Simulation summary

monoclinic Hf1 Ni1 Sc1 Si2 [C2/m] by r2SCAN meta-GGA → density of states at the Fermi energy 0.40 per eV per atom
tetragonal Co5 Sc4 Ta1 [P4/mmm] by r2SCAN meta-GGA → density of states at the Fermi energy 0.40 per eV per atom
cubic As1 Pd1 Te1 [P2₁3] by r2SCAN meta-GGA → density of states at the Fermi energy 0.50 per eV per atom
tetragonal Ca1 Mg5 Y4 [P4/mmm] by r2SCAN meta-GGA → density of states at the Fermi energy 0.85 per eV per atom